Compound; Space group; Functional; Remark; Formation energy from the elements [eV atom⁻¹]
GeSi12C; R3m; SCAN+rVV10; doubtful: it includes the strain energy of another functional's geometry; 0.15
SnSi₇C₂; Cm, no. 8; HSE; doubtful: it includes the strain energy of another functional's geometry; 0.27
Nb4Se3S5; P3m1; PET-MAD-S 1.6 (machine-learned potential); doubtful: it includes the strain energy of another functional's geometry; -1.11
Cu₂InGa₄; C2/m, no. 12; r²SCAN; doubtful: it includes the strain energy of another functional's geometry; 0.06
CsNa₂As; R3m, no. 160; HSE; -; -0.41
Al₆S₂OSe₆; Imm2, no. 44; LDA; doubtful: it includes the strain energy of another functional's geometry; -1.14
Li₂RaPbSe₄; I-42m, no. 121; MS0; -; -1.14
Ti4Pd2Si3Ge; Amm2; N12; -; -0.95
Ba4Au2SbP; P2/m; PET-OMat-S+D3(BJ) (machine-learned potential); -; -0.79
CaPdSn₂; Pnma, no. 62; GGA-PBEsol; -; -0.67
La₂InTe; Imma, no. 74; GGA-PBEsol; -; -0.95
SrSnS2; Amm2; AM05; -; -1.22